Computed values

Crystal	Space group	Theory	Sn–neighbour distance averaged over the 4 closest atoms [Å]
orthorhombic Sn₂PbTeO₄Br₂	Amm2	DFT-HSE06	2.361